Calculated properties

According to TASK, (N_O + H) near the a-SiO2/a-InGaZnO4 interface (model 2) (a-SiO2 side of interface 1, d = 1.8 Å) (remark: one site in one model; one charge is only metastable; the passivant doesn't stay bonded at the defect; the same calculation in HSE06 missed its lab check) has a transition level above valence band of amorphous InGaZnO4 (+3/+2) of -0.32 eV, a transition level above valence band of amorphous InGaZnO4 (+2/+1) of -0.10 eV, a transition level above valence band of amorphous InGaZnO4 (+2/0) of -0.33 eV and a transition level above valence band of amorphous InGaZnO4 (+1/0) of -0.55 eV.